Computed values

Within RPBE, Si_i in tungsten disilicide (WSi2) [I4/mmm, tetragonal] (remark: not checked against measurements; may not be converged with the cell's size) is found to have an effective energy of formation of the defect at 300 °C, stoichiometric crystal of 5.66 eV.
the Si vacancy on Si-terminated C11b MoSi2(101) (ideal cut, lowest-energy termination) was studied in r²SCAN (remark: not checked against measurements; this ideal face wouldn't be stable in equilibrium; may not be converged with the cell's size), where its effective formation energy at 300 °C relative to the stoichiometric bulk crystal equals 1.68 eV.
a single palladium atom adsorbed on the silicon-terminated (001) face of PdSi in the MnP structure (bulk-truncated surface, most stable termination) was studied in r²SCAN (remark: not checked against measurements; its lowest form is 2 × Si vacancy plus 2 × Si adatom plus Pd adatom; a lower form of the defect may exist; may depend on the cell's size; may not be converged with the cell's size; this ideal face wouldn't be stable in equilibrium), where its effective formation energy at 300 °C relative to the stoichiometric bulk crystal equals -2.03 eV.